We ran LAK on r2SCAN geometries on a Ga atom (bonded to 4 O; 3.37 Å from the defect) at an O vacancy (charge 0; the missing O was bonded to 2 In and 2 Zn; nearest metals In at 1.7 Å, Zn at 1.9 Å, In at 2.1 Å, Zn at 2.1 Å and Ga at 3.4 Å) in a-InGaZnO4 (low density, 5.24 g/cc) (remark: such values missed their lab check; a learned potential made the glass) and found that its C_Q(⁷¹Ga) is 23.8 MHz.